indium triphosphide in R3̄m; r²SCAN+rVV10; net magnetization 0.0 μB/atom
W₂FeB₂ in Immm; r2SCAN (remark: the magnetic order is undecided); net magnetization 0.0 μB/atom
Ba₂Ca₃Mg₂ in I4/mmm; r²SCAN+rVV10 (remark: the magnetic order is undecided); net magnetization 0.1 μB/atom
Hg₁₃Cd₂ in R3̄m; r²SCAN+rVV10; net magnetization 0.0 μB/atom